Computed values

compound & space group & system & method & remark & result \\
\hline
rhombohedral Mg2Cd3STe4 & R3m, rhombohedral & - & PET-MAD-S 1.6 (machine-learned potential) & - & elastic constant C44 10.98 GPa; Poisson's ratio (Hill average) 0.351; longitudinal speed of sound in a polycrystal 3.482 km/s; transverse speed of sound in a polycrystal 1.666 km/s; elastic Debye temperature 175.2 K \\
tetragonal MgSc2Co & P4/mmm, tetragonal & Zr at the Sc position, 1 of 16 replaced & r2SCAN+rVV10 & - & net spin moment of the cell 9.166 μB; largest spin moment on one atom 1.481 μB \\
orthorhombic ZrPdSn & Pnma, orthorhombic & - & GGA-PBEsol & - & bulk modulus 127 GPa \\
YScCu & P4/nmm & neutral Cu vacancy, 24-atom cell, from the pure elements & PET-MAD-S 1.6 (machine-learned potential) & - & formation energy 1.14 eV \\
RuNiAl & Cmcm & (001) surface, 9.4 Å film & GGA-PBEsol & - & work function 4.75 eV \\
Sn3GeS4Se4 & - & neutral vacant Se site (site 1 of 4) in a sheet, supercell size: 36 atoms & SCAN+rVV10 & - & ionization energy 5.87 eV \\
zinc-blende gallium(III) nitride & F-43m, cubic & Rh at the Ga position, 1 of 16 replaced & r2SCAN+rVV10 & - & substitution energy 4.96 eV \\
Sc2CoIn & P4/mmm & - & r2SCAN meta-GGA & - & lattice constant a 3.289 Å; lattice constant c 7.087 Å; density 5.710 g/cm³; mean distance to the nearest neighbour 2.849 Å; shortest distance between two atoms 2.766 Å \\
NaCaYF6 & P3 & neutral F vacancy (next to 2 Ca, 8 F, 1 Na and 1 Y), 27-atom cell & GGA-PBEsol & - & net spin moment of the cell 1 μB; largest spin moment on one atom 0.075 μB \\
SrCa2Zn2Ga2 & R-3m & (11-20) surface, 11.2 Å film & HSE12 & doubtful: it includes the strain energy of another functional's geometry & surface energy 0.88 J/m² \\
rhombohedral InGa3PAs3 & R3m, rhombohedral & neutral As-on-P antisite, supercell size: 32 atoms & DFT-LDA & - & calculated gap between filled and empty levels 0.000 eV \\
tetragonal Ni2AlO4 & I41/amd, tetragonal & Zn at the Al position, 1 of 4 replaced & mBEEF & doubtful: it includes the strain energy of another functional's geometry & substitution energy 4.39 eV \\